Simulation summary

crystal, space group, case, theory, electronic DOS in a window of about ±0.2 eV centered on the Fermi energy [states/eV per atom]
elemental tantalum, -, "(001)-cut slab, ≈10 Å thick, Ta → Ti substitution at the outermost Ta sites", GGA-PBE, 1.389
AuPt, No. 123, "(110) facet, 7.9 Å thick film", GGA-PBEsol, 0.840